* bare Ta(110), ordered monolayer of the carboxylic acid C19H38O2 (R-COOH → RCOO* + ½ H2, R = octadecyl), 4.35 molecules per nm², 1 per cell: rev-vdW-DF2 (remark: a carboxylate has bent over, and binds through its carbon too) N<sub>gauche</sub> in the tails 0 per cell, average number of bonds between adsorbate and surface, N<sub>b</sub> 9 per molecule, average adsorbate–substrate bond length d(O–Ta) 2.32 Å, average adsorbate–substrate bond length d(C–Ta) 2.51 Å
* (0001) face of bare ruthenium, ordered monolayer of the sulfonic acid C4H10O3S (R-SO3H → RSO3* + ½ H2, R = butyl), grafting density 3.97 molecules/nm², 1 per simulation cell: rev-vdW-DF2 N<sub>gauche</sub> in the tails 0 per cell, average number of bonds between adsorbate and surface, N<sub>b</sub> 3 per molecule, average adsorbate–substrate bond length d(O–Ru) 2.22 Å